r2SCAN predicts that Ba3SnO [#63] has an energy of formation of -1.43 eV/atom.

r2SCAN predicts that Sr3SnO4 [#8] has an energy of formation of -2.57 eV/atom.

r2SCAN+rVV10 gives ZnGaPO [P3] an energy of formation of -1.02 eV/atom.

r2SCAN+rVV10 predicts that FeSi3P5 [#1] has an energy of formation of -0.24 eV/atom.

r2SCAN gives Cu2Ta4O11 [#15] an energy of formation of -2.60 eV/atom.

r2SCAN+rVV10 gives AuNbSbTe4 [#62] an energy of formation of -0.27 eV/atom.

r2SCAN predicts that FeCuC [#2] has an energy of formation of 0.05 eV/atom.

r2SCAN+U predicts that Al2RuVO6 [#146] has an energy of formation of -2.49 eV/atom.

r2SCAN gives Fe4CoB2P [I4/mcm] an energy of formation of -0.26 eV/atom.

r2SCAN+rVV10 predicts that Sc3Se3S [#12] has an energy of formation of -2.05 eV/atom.

vdW-DF-cx gives GeTe [#160] an energy of formation of -0.02 eV/atom. In experiments on GeTe (trigonal, R3m), the formation enthalpy is -48.5 kJ/mol (298 K).

r2SCAN+rVV10 gives Hf3MoAs6 [#6] an energy of formation of -0.73 eV/atom.